DFT results

r²SCAN + T-matrix and Boltzmann transport gives the point defect Cr_{Al} in α-Al2O3 (R-3c, no. 167) (1 × 10^20 defects per cm^3, each with charge -1 and 4 unpaired electrons, no phonon scattering by free carriers) (remark: this method missed its lab check on dopants that give free carriers; leaves out scattering by the defect's spin or reorientation) a mean rate of pure mass-difference scattering of phonons by defects at 2 THz of 0.066 ns⁻¹, a mean rate of pure mass-difference scattering of phonons by defects at 3 THz of 0.40 ns⁻¹, a mean rate of pure mass-difference scattering of phonons by defects at 4 THz of 1.7 ns⁻¹, a mean rate of pure mass-difference scattering of phonons by defects at 6 THz of 25 ns⁻¹, a mean rate of pure mass-difference scattering of phonons by defects at 8 THz of 63 ns⁻¹ and a mean rate of pure mass-difference scattering of phonons by defects at 12 THz of 31 ns⁻¹.